DFT results

According to rev-vdW-DF2 on r2SCAN+rVV10 geometries, the reaction Al-N + NH3 → Al-NH2 + H-N of one molecule with one Al-N bond in Al3O3N in non-crystalline form (for a single site chosen for its low-energy transition state, bond length 2.04 Å, the Al under attack bound to 1 O and 3 N and the departing N to 4 Al, Al–N–Al angles to the bond 107°, 110° and 112°) (remark: not checked against measurements; a learned potential made the glass; other bonds change too; the search is unsure in glasses with a metal) has an E(pre-reaction complex) − E(empty glass) − E(free molecule) of 1.29 eV.

According to TASK on r2SCAN geometries, 3C-SiC (F-43m) with Ti on 1.56% of the Si sites (7.6×10²⁰ cm⁻³) (periodic array of neutral dopants, at the undoped r2SCAN lattice, no spin-orbit coupling) (remark: the same calculation in HSE06 missed its lab check) has a calculated bandgap shift upon doping, measured between the host-like band edges of 0.050 eV.

According to HSE06 ΔSCF on r2SCAN+rVV10 geometries, a C atom (in a molecule with no bond to the surface; bonded to H, C and 2 Co) of intact adsorbed dicobalt hexacarbonyl tert-butylacetylene on OH-terminated α-cristobalite SiO2(101) bearing 4.9 single Si–OH groups per square nanometer (adsorbed at an areal density of 0.61/nm²) (remark: not checked against measurements) has a core-level C 1s binding-energy shift (relative to C bonded to H, C and 2 Co in gaseous CCTBA) of -0.47 eV.

According to RPBE, a Si dangling bond (backed by one Ge, one O and one Si) near the interface of SiO2 on Si0.5Ge0.5(001) strained to Si (0.7 Å into the Si0.5Ge0.5 from interface 2, total charge 0, reaction: Si-H + HF → Si-F + H2) (remark: one path at one site in one model; not checked against measurements) has a forward reaction barrier of 1.17 eV.

According to rev-vdW-DF2, the reaction HCOOH* → HCOO* + H* on Ru(10-15) precovered with 1.2 dmbd per nm² (1.69 nm² cell, dmbd: 2,3-dimethylbutadiene) (remark: this method missed its lab check on clean surfaces' barriers; the clean surface's cell may differ in width) has a transition-state energy relative to that on the clean surface, both referenced to the gas phase of -0.04 eV.

According to r2SCAN+rVV10, a surface Hf atom (bonded to 6 O, and to Cl of the adsorbate; 3.1 Å below the adsorbate-free surface's top heavy atom) beside intact adsorbed SnCl4 on a-HfO2 functionalized with OH at 6.7 groups/nm² (adsorbed at an areal density of 0.84/nm²) (remark: one small patch, and a learned potential made the glass) has a Hf-O bond length (min) of 2.04 Å, a distance from Hf to its farthest bonded O neighbor of 2.21 Å and a length of the Hf-Cl bond to the adsorbed species of 2.77 Å.

According to r2SCAN+rVV10, the reaction HCl(g) → Cl* + H* (dissociative adsorption) at the two atoms of one dimer (bare As and bare As) on clean AlAs(001)-c(4×4)β (the dimer is the middle one of its block, 1.28 nm² cell) has a TS bond length of the new Cl-As bond of 2.96 Å, a TS bond length of the new H-As bond of 1.56 Å, a TS bond length of the scissile Cl-H bond of 2.01 Å and a saddle-point imaginary-mode frequency (lower bound) of 555 cm-1.

According to rev-vdW-DF2, the reaction Cu(P(CH3)3)(acac)* → Cu(CH3C(O)CHC(CH2)O)(P(CH3)3)* + H* on Al-terminated θ-CuAl2(001) precovered with 16.4 H per nm² (1.83 nm² cell, acac: acetylacetonate) (remark: the surface itself rearranges; the layer rearranges into a higher form than its reference, and a lower one may exist; may include a further rebuilding of the surface; a lower path, on which other bonds change too, may exist) has a stretched C-H bond length in the TS geometry (bond breaking) of 1.68 Å, a ν_imag of the transition state (magnitude, slab frozen) of 765 cm-1, a net QTAIM charge on the adsorbate in the transition state of -2.74 e and a ΔZPE‡ (forward) of -0.20 eV.

At the LAK on r2SCAN geometries level, an O atom (bonded to 2 In and 1 Zn; 3.07 Å from the defect) at an O vacancy with one H 3.7 Å away (charge -1; as H on metal; the missing O was bonded to 4 In; the metals nearest to the vacant site are Ga at 1.7 Å, In at 1.7 Å, In at 1.8 Å, In at 3.2 Å and Zn at 3.6 Å) in non-crystalline In–Ga–Zn oxide with [In]:[Ga]:[Zn] = 4:1:1 (remark: such values missed their lab check; a learned potential made the glass; it may ionize in a larger cell; metals trap two of the electrons, and in HSE06 such forms are almost never as stable as charge +1) shows a ¹⁷O C_Q of 4.45 MHz.

At the PBEsol on rescaled r2SCAN geometries level, a suspended (112)-oriented film, 1.13 nm in thickness, of niobium arsenide (I4_1md) (10 atomic planes, different top and bottom terminations (top: Nb), ordered array of 3.2 N adatoms per nm² on the upper surface) (remark: this method missed its lab check on elements' work functions) shows a (Φ_top + Φ_bottom)/2 of 4.73 eV.

According to TASK on r2SCAN geometries, F-43m InAs containing 5.6×10²⁰ cm⁻³ of Cl_As defects (3.12% of As sites) (periodic array of neutral dopants, at the undoped r2SCAN+rVV10 lattice, site symmetry mm2, no spin-orbit coupling) (remark: not checked against measurements; the host is distorted throughout the cell; other states lie between the host-like edges) has a calculated bandgap shift upon doping, measured between the host-like band edges of 0.284 eV.

At the PBEsol + harmonic transition-state theory on rescaled r2SCAN geometries and vibrations level, F migration by the interstitial mechanism in NbB2 (P6/mmm) (in the fastest direction, within the (001) plane, under 1 bar each of HF and H2, as if the solution stayed dilute and no compound formed) (remark: not checked against measurements; the real crystal is probably full of vacancies, unlike this ideal one) shows a log10 P (permeability in atoms/m/s, T = 100 °C) of -74.3, a log10 P (permeability in atoms/m/s, T = 400 °C) of -33.5 and a log10 P (permeability in atoms/m/s, T = 800 °C) of -14.6.

According to HSE06 ΔSCF on r2SCAN+rVV10 geometries, an N atom (in C6H18N3Sn; bonded to 2 C and Sn; one of 3 alike) of reacted Sn(NMe2)4 (split into C6H18FN3Sn (with F from the slab, with no bond to the surface) and C2H6N (on Si)) on (2×1)-reconstructed Si(100) surface with each dimer atom capped by one F (adsorbed at an areal density of 0.85/nm²) (remark: not checked against measurements; other products may be lower) has a shift in N 1s binding energy from that of N bonded to 2 C and Sn in tetrakis(dimethylamido)tin(IV) vapour of 0.65 eV.

At the HSE level, Hf_Ga in CuAu-type As2GaIn (ordered phase of the alloy, minimum-energy defect configuration at each q) (remark: not checked against measurements) shows a P_min (q = +1, EF at VBM), lowest principal value of the elastic dipole tensor Pij (P > 0 for expansion) of 2.5 eV, a P2 (principal elastic dipole components ordered P1 ≤ P2 ≤ P3, positive = expansive), q = +1, EF = E_VBM of 6.5 eV and a P1 in the +1 charge state for EF = Ev (elastic dipole principal values ordered P1 ≥ P2 ≥ P3, positive for dilatation of the crystal) of 6.5 eV.

According to rev-vdW-DF2, the elementary step Al(CH3CH(CH2)CH3)3* + RuF5* → Al(CH3CH(CH2)CH3)3F* + RuF4* on RuAl(110) with mixed Al/Ru termination (remark: this method missed its lab check; close to its periodic image, so may depend on the cell's size; further bonds break past the saddle) has a barrier height from the separately adsorbed reactants of 0.39 eV.

At the HSE06-D3(BJ)//r2SCAN+rVV10 level, the ligand transfer Cl* + SiI(CH3)3 → I* + SiCl(CH3)3, which hands I to a top Mg atom (originally bonded to 5 Cl) on MgCl2(10-14) (1.56 nm² cell) (remark: not checked against measurements) shows an adsorption energy E_ads prior to reaction, with negative values for exothermic adsorption of -0.76 eV, an energy of the separated products relative to the separated reactants of -0.11 eV and a ΔE_rxn (separated reactants → adsorbed products, before desorption) of -0.20 eV.

According to r²SCAN, La on Hf's site next to La on Zr's site in HfZrO4 (Pc) (polar orthorhombic phase, Hf and Zr in alternate (001) planes, charge 0) has a Bader effective charge of an individual O atom at a distance of 4.0 Å from the defect center of -1.31 e, a Bader effective charge of an individual O atom at a distance of 4.5 Å from the defect center of -1.34 e and a Bader effective charge of an individual O atom at a distance of 5.1 Å from the defect center of -0.74 e.

According to rev-vdW-DF2, surface-bound CH3N(CH3)CHCH on aluminum-terminated NiAl(100) (remark: this method missed its lab check) has a formation energy taking CH4(g), NH3(g) and H2(g) as reference states of 2.23 eV.

According to HSE06 ΔSCF on r2SCAN+rVV10 geometries, a surface Ga atom (bonded to 3 N, and to Cl of the adsorbate; 0.1 Å below the adsorbate-free surface's top heavy atom; Ga-N 1.89 to 1.99 Å, Ga-adsorbate Cl 2.25 Å; one of 2 alike) beside intact adsorbed TaCl5 on bare GaN (10-10) substrate (adsorbed at an areal density of 1.01/nm²) (remark: its lab check passed, but had no case like this; partly dissociated, with a bond stretched by over 18%) has a ΔBE(Ga 2p3/2) vs. the substrate peak of 0.99 eV.

At the r2SCAN-D4/SMD//B3LYP-D4 with no outer waters level, the aqueous conversion of [Co(CH2N5)(CH3N5)(OH)(H2O)3]⁺ (octahedral, singlet, ligand bound by 2 ring N, protonated at ring N) to [Co(CH2N5)2(H2O)4]⁺ (octahedral, quintet, ligand bound by 2 ring N) (balanced by liquid water; ligand, in any protonation state: 5-aminotetrazolate) (remark: not checked against measurements) shows a standard Gibbs free energy change at 25 °C of 53.8 kJ/mol.

At the harmonic transition-state theory on rev-vdW-DF2 level, the reaction Hf(NH2)CpCl3* → Hf(NH2)CpCl2* + Cl* on Hf/N-terminated HfN(100) (remark: this method missed its lab check on barriers) shows a log₁₀ of the forward rate constant kf (s⁻¹) at 200 °C of 7.3, a log₁₀ of the forward rate constant kf (s⁻¹) at 300 °C of 8.1, a log₁₀ of the forward rate constant kf (s⁻¹) at 400 °C of 8.7 and a log₁₀(k_−1/s⁻¹), reverse step, per site with θ = 1 for each reacting adsorbate, T = 300 °C of 3.0.

According to r²SCAN, an O atom (bonded to 3 In and 1 Zn; 3.06 Å from the defect) at interstitial H (charge -1; as H on metal; nearest metals In at 1.8 Å, In at 1.8 Å, In at 3.2 Å, In at 3.5 Å and In at 3.6 Å) in amorphous In-Zn oxide (In:Zn = 2:1) (remark: not checked against measurements; a learned potential made the glass; usually not the lowest form at this charge; includes a lasting rearrangement of the glass; without the cell's charged background, about 0.2 eV higher per unit of positive charge; with the core hole its sign may differ) has an initial-state contribution to the O 1s binding energy shift from the average over O atoms in the defect-free film of -0.15 eV and an initial-state oxygen 1s core-electron binding energy minus that of the same atom without the defect of -0.22 eV.

According to r2SCAN molecular dynamics, the recoil ejection of AlH from the surface of initially clean Al(111) surface with H at a coverage of 14.5 × 10¹⁴ cm⁻² (center-of-mass impulse on AlH along the outward normal, with its Al atom 1.58 Å below the highest atom and 3 Al-H bonds to the substrate, cell area 0.83 nm², T = 0 K) (remark: not checked against measurements) has an estimated outward kinetic energy of the ejected AlH4 after a recoil of 4.146 eV of 0.28 eV, an estimated outward kinetic energy of the ejected AlH4 after a recoil of 4.308 eV of 0.47 eV and an estimated outward kinetic energy of the ejected AlH4 after a recoil of 7.18 eV of 3.37 eV.

According to r²SCAN, Rh diffusing by the vacancy mechanism in niobium trialuminide (I4/mmm) (Al-site substitutional–vacancy pair, vacancy also on the Al site) (remark: not checked against measurements) has a vacancy–solute binding energy, positive for attraction of -0.22 eV.

At the r²SCAN level, an O atom (bonded to 4 In; 3.39 Å from the defect) at an O vacancy (charge 0; the missing O was bonded to 4 In; nearest metals In at 1.5 Å, In at 2.2 Å, In at 2.2 Å, In at 2.5 Å and In at 3.7 Å) in a-InGaO (In:Ga = 3:1) (remark: not checked against measurements; a learned potential made the glass; with the core hole its sign may differ) shows an initial-state contribution to the O 1s binding energy shift from the average over O atoms in the defect-free film of 0.03 eV and an initial-state oxygen 1s core-electron binding energy minus that of the same atom without the defect of 0.11 eV.

At the r2SCAN + transition-state theory with a kT/h prefactor level, a-ZrO2/a-Al2O3 interface with a nearby oxygen vacancy (5.2 Å into the amorphous Al2O3 from interface 1, total charge +2, reaction: H in the O vacancy + H on a nearby anion → the vacancy + H2) (remark: one path at one site in one model; not checked against measurements) shows a log10 of the ZPE-corrected forward rate constant in s⁻¹ at 125 °C of 3.8 and a log10 of the ZPE-corrected forward rate constant in s⁻¹ at 400 °C of 7.7.

At the r2SCAN+rVV10 with HSE06 band edges level, Bi_Sb in Al4AsSb3 (P-43m) (ordered alloy, at the chemical-potential limit that minimizes the defect formation energy, μ_Bi = 0 eV and μ_Sb = -0.48 eV referenced to the elements) (remark: not checked against measurements) shows a charge-state 0 formation energy (EF at the VB maximum) of 0.12 eV and a formation energy with the Fermi level at midgap of 0.12 eV.

According to r2SCAN with semicore states, a Ga atom (bonded to 4 O at 1.84 to 1.96 Å) in a-InGaO (In:Ga = 1:5) (no defects, quench #6) (remark: such values missed their lab check; a learned potential made the glass) has a ⁷¹Ga C_Q of -30.2 MHz.

At the HSE06-D3(BJ)//r2SCAN+rVV10 level, the ligand transfer F* + AlCl(CH3)2 → Cl* + AlF(CH3)2, which hands Cl to a top Ga atom (originally bonded to 5 F) on fivefold site on the (01-12) surface of GaF3 (2.01 nm² supercell) (remark: not checked against measurements; the ligand ends on another atom) shows a ΔE_reaction, most strongly bound state found to noninteracting products of 2.48 eV.

At the r2SCAN-D4/SMD//B3LYP-D4 level, the aqueous-phase oxidation of GeH2(SiH3)-SiH3 (a cluster representing SiGe) at the Ge-Si bond by the HO2⁻ ion (1 further explicit water, etchant at 1 mol/L, multistep oxidation) (remark: this method missed its lab check; with so few waters the separated reactants lie too high, so the etchant seems too reactive) shows a Gibbs energy of the second transition state relative to the separated reactants (Ge-O forms, Ge-Si breaks and O-O breaks, 25 °C) of -3.8 kJ/mol.

According to LDA on PBEsol geometries, randomly placed Zr atoms on Al sites in Zr4Al3 (P6/mmm) (6.2 per 100 lattice sites, or 14% of the Al sites) has a Fermi-level DOS per atom of 0.79 states/(eV atom).

According to RPBE//r2SCAN+rVV10, the ligand transfer F* + BCl3 → Cl* + BFCl2, which hands Cl to a top Al atom (originally bonded to 3 N and 3 F) on AlN(0001), with three F for every four top Al atoms (1.33 nm² cell) (remark: r2SCAN+rVV10 missed its lab check on barriers; a higher saddle may lie on the way; a more strongly bound state lies off this path; the polar slab has an unscreened field) has an overall barrier including desorption (largest rise from any state to a later one) of 0.61 eV.